Simulation summary

[GGA-PBEsol] L10 FeNi (P4/mmm), (110) facet, film thickness 8.7 Å: mean nearest-neighbour distance = 2.441 Å, film thickness measured between the outermost atomic centers = 6.970 Å, smallest interatomic separation = 2.424 Å
[GGA-PBE] Ru2Ni (P-3m1), (11-20) surface, 5.3 Å film: DOS within ~0.2 eV of E_F = 1.438 states/eV per atom
[SevenNet-0 (machine-learned potential)] platinum: compression modulus = 251 GPa; vs expt.: bulk modulus 278.3 GPa (fcc)
[r²SCAN] MoPt2-type Ni₂V: DOS within ~0.2 eV of E_F = 0.813 states/eV per atom, average v_F = 3.653 10⁵ m/s
[HSE06@PBE] GaInPAs (P3m1), (112̄0) facet, film thickness 6.2 Å: calculated bandgap = 1.65 eV
[HSE06@PBE] rutile germania (P4₂/mnm), arsenic replacing oxygen (AsO), 1 out of 16: calculated E_LUMO − E_HOMO = 1.297 eV, net μ_spin per cell = 1 Bohr magnetons, maximum atom-resolved spin moment = 0.270 Bohr magnetons
[vdW-DF-C09] WTiO₅ (Pmn2₁) (remark: doubtful: it includes the strain energy of another functional's geometry): E_f = -2.66 eV per atom
[r²SCAN] TaVC₂ (R3̄m): DOS within ~0.4 eV of E_F = 0.418 states/eV per atom
[LDA] Al₃CuNi (P3̄m1), (112̄0) facet, film thickness 6.1 Å: electron work function = 4.80 eV
[PBEsol+D3(BJ)] Cd₃SeTe₂ (Imm2), (010) facet, film thickness 6.7 Å: electron affinity χ = 3.92 eV
[PBE+D3(BJ)] LaAsI₆ (R3): reciprocal of the direction-averaged inverse hole effective mass = 1.715 m_e, Voigt–Reuss–Hill shear modulus = 5.84 GPa, Hill Young's modulus E_H = 15.01 GPa, largest normal-mode wavenumber at the simulation cell's Brillouin-zone center = 170.9 cm⁻¹, enthalpy of mixing ΔH_mix from the R3̄ end members LaI₃ and AsI₃ = 15.59 meV atom⁻¹, Poisson's ratio (Hill) = 0.284
[GGA-PBEsol] Ag₂Ba₂CS (P6̄m2), (112̄0) facet, film thickness 8.5 Å: electron work function = 3.19 eV
[GGA-PBE] Ge₃Si₃N₈ (P6̄): lattice parameter a = 7.891 Å, length of lattice vector c = 3.017 Å
[GGA-PBE] NiFe₂Co₃P₄ (Pmm2): E_f = -0.49 eV per atom
[GGA-PBE] monoclinic lithium sulfate (remark: doubtful): reciprocal of the direction-averaged inverse hole effective mass = 6.707 m_e
[HSE06@PBE] corundum-type indium(III) oxide, (0001) facet, film thickness 4.9 Å: electron affinity χ = 4.08 eV; vs expt.: In2O3 (Ia-3): electron affinity 4.5 eV
[GGA-PBE] CdTi (P4/nmm): DOS within ~0.2 eV of E_F = 0.651 states/eV per atom, average v_F = 3.326 10⁵ m/s
[GGA-PBEsol] polar orthorhombic zirconium dioxide, (100) facet, film thickness 10.5 Å: surface energy γ = 1.41 J m-2; vs expt.: ZrO2 (amorphous): mean surface energy 0.7 J/m² (surface enthalpy, derived from calorimetric data)
[GGA-PBEsol] In₅P₄Sb (I4̄m2), (100) facet, film thickness 6.4 Å: mean nearest-neighbour distance = 2.567 Å, film thickness measured between the outermost atomic centers = 5.194 Å, smallest interatomic separation = 2.530 Å
[GGA-PBE] NbTaLi₂O₆ (Amm2), (010) facet, film thickness 6.6 Å: electron affinity χ = 3.88 eV
[HSE] ringwoodite (magnesium orthosilicate), neutral magnesium antisite on the silicon site (MgSi), 56-site supercell: calculated largest E_g near the Fermi energy = 6.252 eV, calculated E_LUMO − E_HOMO = 0.000 eV, net μ_spin per cell = 2 Bohr magnetons, maximum atom-resolved spin moment = 0.276 Bohr magnetons; vs expt.: undoped Mg2SiO4 (forsterite, Pnma): band gap 8.8 eV
[rev-vdW-DF2] MoSeTe (Cm), sheet, 1 layer (remark: doubtful): valence band maximum below the vacuum level = 5.72 eV
[GGA-PBEsol] Fe₂MoHfSb₂ (R3m): elastic constant C13 = 125.1 GPa, elastic constant C33 = 271.7 GPa, elastic constant C44 = 91.33 GPa, Poisson's ratio (Hill) = 0.292, polycrystalline longitudinal sound velocity = 5.303 km s⁻¹, isotropic aggregate V_S = 2.875 km s⁻¹
[HSE] Ge₂STe (Cm), (010) facet, film thickness 4.0 Å: valence band maximum below the vacuum level = 5.47 eV